gaseous GeF2(OH), name: difluoro(hydroxo)germanium by r²SCAN-D4//ωB97X-D3(BJ) (remark: not checked against measurements) -> VIE 10.48 eV, ionization energy (adiabatic) 9.32 eV, electron affinity at the fixed neutral geometry 2.27 eV, electron affinity (adiabatic) 3.17 eV, vertical detachment energy of the anion 3.88 eV
interstitial Co in amorphous Al2O3, charge -1, mean over cells' lowest sites by r2SCAN (remark: this method missed its lab check; a learned potential made the glass) -> d_min(Co–X), X = any neighbouring atom 2.03 Å
HI adsorbed on the Si-terminated Mo3Si(110) surface by r²SCAN+rVV10//rev-vdW-DF2 (remark: the same calculation in rev-vdW-DF2 missed its lab check on binding energies; some starts fell apart, so it may be short-lived) -> Gibbs free energy change on adsorption (harmonic) at 200 °C and 10 Pa 0.52 eV, Gibbs free energy change on adsorption (harmonic) at 300 °C and 10 Pa 0.74 eV, Gibbs free energy change on adsorption (harmonic) at 400 °C and 10 Pa 0.95 eV
clean NiSi(010) surface (indexed in Pnma with b as the shortest axis), Al atom (bonded to 3 C, and to 2 Ni of the surface) of intact adsorbed AlMe3, coverage 0.89 per nm² by RPBE ΔSCF on r²SCAN+rVV10 geometries (remark: not checked against measurements; the thin slab distorts; the surface is metastable, as it has a lower form; at best metastable, as a reacted form is lower) -> core-level Al 2p3/2 binding-energy shift (relative to Al bonded to 3 C in gaseous AlMe3, after adding the adsorbate-free surface's work function) -1.83 eV
gaseous ZnEt(nBu), name: butyl(ethyl)zinc by B2GP-PLYP-D3(BJ)//ωB97X-D3(BJ) (remark: not checked against measurements) -> ionization energy (adiabatic) 7.99 eV
gaseous Bi(SiH3)3, name: tris(silyl)bismuth by ωB97X-D3(BJ) -> E_ZPE 2.064 eV
gaseous BiF2⁺, singlet, cation of: bismuth difluoride by ωB97X-D3(BJ) -> harmonic vibrational frequency of mode 1 of 3 (ascending order) 196 cm⁻¹, harmonic vibrational frequency of mode 2 of 3 (ascending order) 671 cm⁻¹, harmonic vibrational frequency of mode 3 of 3 (ascending order) 687 cm⁻¹
the reaction CH3CH2CH2C* → CH3CH2CHC* + H* on Al/Rh-terminated RhAl(110) by r²SCAN+rVV10//rev-vdW-DF2 (remark: the same calculation in rev-vdW-DF2 missed its lab check) -> energy barrier for the surface reaction from the adsorbed initial state 0.46 eV
gas-phase reaction Hf(NMe2)3(acac) → Hf(NMe2)3 + acac, acac: acetylacetonato by PBE0-D3(BJ) -> shortest Hf-O bond length to the leaving ligand in the reactant 2.152 Å, maximum Hf-O distance to the leaving ligand in the reactant 2.160 Å, total Wiberg-Mayer bond order to the leaving ligand 0.93, Bader fragment charge of the leaving ligand before dissociation -0.73 e, vertical electronic dissociation energy (unrelaxed fragments) 622 kJ mol⁻¹
Cu-for-Ga substitution in a freestanding monolayer of GaS by HSE06 (remark: such values missed their lab check) -> charge-state transition level (−/0) referenced to the VBM 1.74 eV, charge-state transition level (−/0) under the CBM 1.50 eV, ε(0/-1) vs. vacuum -5.04 eV, charge-state transition level (2−/−) referenced to the VBM 2.85 eV, charge-state transition level (2−/−) under the CBM 0.39 eV, ε(-1/-2) vs. vacuum -3.92 eV
wurtzite AlN with 16.7% Mg and 16.7% Ti on the cation sublattice, (0001) film at +2% biaxial strain, one quasi-random Al32Mg8Ti8N48 cell, single domain by LDA (remark: the same calculation in r2SCAN+rVV10 missed its lab check) -> piezoelectric charge constant d33,f of a clamped film, perpendicular to the film plane 17.87 pm/V
WZ Al0.67Sc0.33N(0001) between N-terminated WN(0001) plates with no voltage across them, 8 cation planes thick, ordered alloy with zigzag chains of the rarer cation, NiAs-type WN strained to fit the film, abrupt single-domain model by TASK on r²SCAN+rVV10 geometries (remark: not checked against measurements; an electrode reconstructed; a band edge is near the Fermi level in r2SCAN+rVV10, so carriers may spill into the film) -> out-of-plane electric field in the film (negative when opposite to the polarization) 2.6 MV/cm